DFT results

PBEsol predicts that monoclinic Cd2 Hg1 Mg1 O6 Zn2 (Cm) has an energy of mixing ΔE_mix (reference states: MgCd2Zn3O6 and MgCd2Hg3O6, both in space group Cm) of 1.459 meV/atom.